{"compound": "YPt₂Zn₅", "space_group": "Immm", "method": "r²SCAN", "free-carrier plasma frequency [eV]": 5.10, "r.m.s. Fermi speed [×10⁵ m/s]": 7.03, "resistivity–mean free path product (ρλ) [×10⁻¹⁶ Ω m²]": 13.9, "minimum plasma frequency [eV]": 4.40, "largest principal plasma frequency [eV]": 5.69, "ρλ along the most favorable axis [×10⁻¹⁶ Ω m²]": 11.3}